Computed values

Q: What does r²SCAN+D3 give for Cl in Cmce?
A: The density is 2.23 g/cm³.
When Cl (Cmce) is measured, the density is 2.09 g/cm³ (solid, solidified gas).

Task: estimate the r2SCAN result for Na16O7 in Fm-3m, No. 225.
Answer: density 2.28 g/cm³, energy above competing phases 53 meV/atom and cohesive energy 2.80 eV/atom